Calculations on the initial uptake of bis(ethylcyclopentadienyl)ruthenium after the inhibitor trimethoxy(phenyl)silane (100 Pa; a layer with a one-molecule gap in each cell wherever it stays) on bare TiN(100) versus methylated amorphous SiO2 (a model of SiOCH), with 2.8 Si-CH3 and 1.4 OH per nm² (precursor gas at 10 Pa) with transition-state theory on rev-vdW-DF2//r2SCAN+rVV10 (no better than guessing on published processes) (remark: this method missed its lab check on sticking probabilities; first steps on ideal surfaces, not a film's selectivity; one patch of a glass that a learned potential made; the limits are for a further step that takes 1 s or no time; the slab may have a lower form; this approach missed its lab check on selectivity; uptake on SiOCH may be too high; uptake on TiN(100) is rough) yield a lower limit of log10 of the uptake rate on TiN(100) over that on SiOCH at 150 °C of 14.1, a lower limit of log10 of the uptake rate on TiN(100) over that on SiOCH at 250 °C of 9.2, a lower limit of log10 of the uptake rate on TiN(100) over that on SiOCH at 350 °C of 7.1, an upper limit of lg(R_TiN(100)/R_SiOCH) at T = 150 °C of 17.1, an upper limit of lg(R_TiN(100)/R_SiOCH) at T = 250 °C of 12.3 and an upper limit of lg(R_TiN(100)/R_SiOCH) at T = 350 °C of 9.7.